Computed values

* gas-phase dissociative ionization e⁻ + MoCp2Cl → MoCpCl + Cp⁺ + 2 e⁻: PBE0-D3(BJ)//ωB97X-D3(BJ) (remark: not checked against measurements) E<sub>th</sub> (thermochemical, 0 K) 11.74 eV
* gas-phase dissociative electron attachment e⁻ + C6HF5 → C6HF4⁻ (SMILES Fc1[c]cc(F)c(F)c1F) + F, parent molecule: pentafluorobenzene: ωB97M-V//ωB97X-D3(BJ) (remark: not checked against measurements) E<sub>th</sub> (thermochemical, 0 K) 2.85 eV